Calculated properties

CaO₂ (space group C2/c) (gap: HSE06, wavelength: 589, thickness: 500) was studied in DFT (r2SCAN), where its computed Kane energy at the minimum direct band gap equals 0.03 eV.

Be₄TaHf₃Ge₄ (space group P-3m1) was studied in DFT (r2SCAN), where its heat of formation equals -0.45 eV/atom.

Within r2SCAN+U+rVV10, CuBF₅ (space group P-1) is found to have a wavenumber of the softest optical phonon of 31 cm⁻¹.

HfTiN2 (space group P63/mmc) (wavelength: 633, thickness: 10) was studied in DFT (r2SCAN), where its a* (redness/greenness) equals -10, its yellowness (b*) equals 28, its C*_ab equals 30, its solar absorptance of a flat surface equals 38 %, its daylight transmittance at a film thickness of 10 nm equals 43 % and its bandwidth of hyperbolic dispersion equals 0.00 eV.